ordered InSe0.5S0.5 in R3m, 2D slab, 4 layers thick
functional: PBE+D3(BJ)
remark: doubtful
conduction band minimum below the vacuum level: 5.15 eV

STeW in P-3m1, 2D slab, 5 layers thick
functional: PBE+D3(BJ)
remark: doubtful
conduction band minimum below the vacuum level: 4.68 eV

Cd3S2Te(11-20) slab in P-3m1, 8.0 Å thick
functional: PBE
conduction band minimum below the vacuum level: 4.71 eV

perovskite lanthanum lutetium oxide(001) slab, 11.6 Å thick
functional: PBE
conduction band minimum below the vacuum level: 1.84 eV

ordered Mg0.5Zn0.5O(11-20) slab in R-3m, 7.6 Å thick
functional: PBE
conduction band minimum below the vacuum level: 4.16 eV

ordered Sn0.25Si0.75(11-20) slab in P3m1, 4.0 Å thick hydrogen-passivated film
functional: HSEsol
conduction band minimum below the vacuum level: 2.52 eV

ordered Ge0.8Si0.2(100) slab in C2/m, 5.7 Å thick hydrogen-passivated film
functional: PBEsol
conduction band minimum below the vacuum level: 3.31 eV

HfS8Sn3 in P-3m1, 2D slab, 3 layers thick
functional: rVV10
conduction band minimum below the vacuum level: 6.08 eV

chalcopyrite silver gallium disulfide(110) slab in I-42d, 6.1 Å thick
functional: PBE0@PBE
conduction band minimum below the vacuum level: 3.55 eV

Bi2O2Te (bismuth oxytelluride), thin film exposing the (101) face, ca. 8 Å thick, in the ordered crystal's own setting
functional: r²SCAN+D3(BJ)
conduction band minimum below the vacuum level: 3.02 eV

CaBrCl (calcium bromide chloride) in P2/m, (110) surface, 14.2 Å thick
functional: HSE06@PBE
conduction band minimum below the vacuum level: 1.90 eV

ordered GaP0.5Sb0.5(11-20) slab in P3m1, 8.3 Å thick
functional: PBE
conduction band minimum below the vacuum level: 3.87 eV

alpha-plumbous fluoride(001) slab, 7.6 Å thick
functional: HSE06@PBE
conduction band minimum below the vacuum level: 1.72 eV

Cd2ZnS2Se in I-4m2, (100) surface, 6.1 Å film
functional: PBE+D3
conduction band minimum below the vacuum level: 3.98 eV

Sb2Te3 (diantimony tritelluride) in R-3m, 2D slab, number of layers: 1
functional: LDA
conduction band minimum below the vacuum level: 4.45 eV

α-cristobalite-like CO2 in P41212, (100) surface, 6.1 Å film
functional: HSE06@PBE
conduction band minimum below the vacuum level: 3.58 eV

ordered In0.6Ga0.4As(100) slab in Imm2, 6.3 Å thick
functional: r²SCAN
conduction band minimum below the vacuum level: 4.47 eV

As6GaIn5(010) slab in Cm, 6.5 Å thick
functional: r²SCAN
conduction band minimum below the vacuum level: 4.28 eV

Cd2P2Sr(0001) slab in P-3m1, 22.0 Å thick
functional: PBE
conduction band minimum below the vacuum level: 3.49 eV

GaAl3As3Sb in Cm, (010) surface, 10.2 Å film
functional: PBE0@PBE
conduction band minimum below the vacuum level: 3.94 eV

monoclinic hafnium(IV) oxide(001) slab in P2_1/c, 13.2 Å thick
functional: r²SCAN
conduction band minimum below the vacuum level: 3.09 eV
measured: HfO2 (phase not stated): electron affinity = 2.7 eV

Sr2ZrTiO6 in I4/m, (100) surface, 5.7 Å film
functional: PBE
conduction band minimum below the vacuum level: 1.83 eV

ordered Ba0.5Sr0.5O(110) slab in P4/mmm, 5.4 Å thick
functional: PBE0@PBE
conduction band minimum below the vacuum level: 0.78 eV

BiSb3Se3Te3 in Pm, sheet, 3 layers
functional: revPBE+D3(BJ)
remark: doubtful
conduction band minimum below the vacuum level: 4.17 eV